First-principles data

| formula | symmetry | case | method | theoretical energy gap [eV] | lab value |
|---|---|---|---|---|---|
| Cu2Ir3Zn3 | Immm | using the Ni3Cu2Zn3 cell parameters | r2SCAN | 0.0 | - |
| C6H12S2 | P-1 | pressure: 1.5 GPa | GW (G0W0 from HSE06) | 5.0 | - |
| C10H14MgN4O8 | P-1 | biaxially strained by +1.5% in the (001) plane | HSE06+D3 | 4.8 | - |
| TiSi2-type Ge2Ti | - | under biaxial strain of +1% in the (010) plane, other dimensions fixed | PBEsol | 0.0 | unstrained Ge2Ti (Fddd): band gap = 0 eV (metallic, no gap) |
| Ga2In4SSe5 | P3m1 | - | HSE06+D3 | 1.4 | - |
| TiV2Mo | Fm-3m | - | HSE06 | 0.0 | - |
| Ge2PbSi | Amm2 | uniaxial strain ε = -1.6% along [100] | HSE06 | 0.0 | - |
| Al2Br3P3Si2 | - | ultrathin sheet | N12-SX | 3.4 | - |